First-principles data

| Compound | Case | Functional | Remark | Intrinsic-atomic-orbital (IAO) charge of Al (ground state) [e] |
|---|---|---|---|---|
| non-crystalline Al2O3 layer over a non-crystalline In3GaZn2O8 underlayer | Al atom (bonded to 4 O at 1.73 to 1.85 Å; 2.5 Å from the defect's centre; 5.1 Å into the amorphous Al2O3 from the interface) at an O vacancy with added F (charge +1; 5.1 Å into the amorphous Al2O3 from the interface) in a stack | DFT-HSE06 | one small model of the interface | 1.36 |